## vapor-phase conversion of RhHCl2 and SiH4 into RhH2Cl and SiH3Cl by exchange of ligands
PBE0-D3(BJ)//ωB97X-D3(BJ) results
remark: not checked against measurements
enthalpy of reaction at 298 K: -50.5 kJ mol⁻¹

## the gas-phase reaction CH2CCHNH2 → CH2CCNH + H2
ωB97M(2)//PBE0-D3(BJ) results
remark: not checked against measurements
reaction enthalpy at 298 K: 141.6 kJ mol⁻¹

## the gas-phase protolysis Cu(dmap)2 + HN(CH3)2 → Cu(N(CH3)2)(dmap) + Hdmap, Hdmap: 1-dimethylamino-2-propanol, dmap: 1-dimethylamino-2-propoxide
ωB97M-V//ωB97X-D3(BJ) results
remark: this method missed its lab check on transition metals' reaction enthalpies
enthalpy of reaction at 298 K: 100.0 kJ mol⁻¹
reaction Gibbs free energy (T = 100 °C, p = 1 bar): 80.9 kJ mol⁻¹
reaction Gibbs free energy (T = 200 °C, p = 1 bar): 76.3 kJ mol⁻¹
reaction Gibbs free energy (T = 300 °C, p = 1 bar): 71.6 kJ mol⁻¹
reaction Gibbs free energy (T = 400 °C, p = 1 bar): 67.1 kJ mol⁻¹

## gas-phase reaction WCl2F3 + HF → WClF4 + HCl
ωB97M-V//ωB97X-D3(BJ) results
remark: this method missed its lab check on transition metals' reaction enthalpies; strong spin-orbit coupling is left out
enthalpy of reaction at 298 K: -11.6 kJ mol⁻¹
reaction Gibbs free energy (T = 100 °C, p = 1 bar): -11.2 kJ mol⁻¹
reaction Gibbs free energy (T = 200 °C, p = 1 bar): -11.1 kJ mol⁻¹
reaction Gibbs free energy (T = 300 °C, p = 1 bar): -11.0 kJ mol⁻¹
reaction Gibbs free energy (T = 400 °C, p = 1 bar): -10.9 kJ mol⁻¹

## vapor-phase conversion of HfF4 and SiCl4 into HfClF3 and SiCl3F by exchange of ligands
CCSD(T)//ωB97X-D3(BJ) results
remark: not checked against measurements
enthalpy of reaction at 298 K: -34.0 kJ mol⁻¹

## gas-phase ligand exchange Ir(acac)(cod) + TiCl4 → Ir(cod)Cl + Ti(acac)Cl3, acac: acetylacetonate, cod: 1,5-cyclooctadiene
ωB97M-V//ωB97X-D3(BJ) results
remark: not checked against measurements
enthalpy of reaction at 298 K: 41.2 kJ mol⁻¹
reaction Gibbs free energy (T = 100 °C, p = 1 bar): 28.6 kJ mol⁻¹
reaction Gibbs free energy (T = 200 °C, p = 1 bar): 25.5 kJ mol⁻¹
reaction Gibbs free energy (T = 300 °C, p = 1 bar): 22.4 kJ mol⁻¹
reaction Gibbs free energy (T = 400 °C, p = 1 bar): 19.3 kJ mol⁻¹

## the gas-phase ligand exchange Ti(CH3)3Cl + Al(CH3)3 → Ti(CH3)4 + Al(CH3)2Cl
ωB97M-V//ωB97X-D3(BJ) results
remark: not checked against measurements
enthalpy of reaction at 298 K: 29.8 kJ mol⁻¹
reaction Gibbs free energy (T = 100 °C, p = 1 bar): 30.9 kJ mol⁻¹
reaction Gibbs free energy (T = 200 °C, p = 1 bar): 31.1 kJ mol⁻¹
reaction Gibbs free energy (T = 300 °C, p = 1 bar): 31.2 kJ mol⁻¹
reaction Gibbs free energy (T = 400 °C, p = 1 bar): 31.3 kJ mol⁻¹

## gas-phase reaction SiH2FI + HF → SiH2F2 + HI
ωB97M-V//ωB97X-D3(BJ) results
enthalpy of reaction at 298 K: -72.6 kJ mol⁻¹
reaction Gibbs free energy (T = 100 °C, p = 1 bar): -70.6 kJ mol⁻¹
reaction Gibbs free energy (T = 200 °C, p = 1 bar): -69.9 kJ mol⁻¹
reaction Gibbs free energy (T = 300 °C, p = 1 bar): -69.2 kJ mol⁻¹
reaction Gibbs free energy (T = 400 °C, p = 1 bar): -68.3 kJ mol⁻¹